Computed values

Formula & Symmetry & Case & Method & C-site substitutional solution enthalpy of F [eV] & C-site substitutional solution enthalpy of F at solute saturation [eV] & ΔV per F-for-C substitution [Å3] \\
\hline
Hf3Al3C5 & #194 & dilute F impurity & r²SCAN & -1.99 & 3.16 & 3.6 \\